Calculated properties

We ran DFT-r2SCAN on rhombohedral SrB2S4 (R-3) and found that its energy separation between the two highest valence bands is 0.00 eV.

When tetragonal Sc5Sb4Te (I4/m) is calculated with r2SCAN+rVV10, the formation energy is -1.20 eV/atom.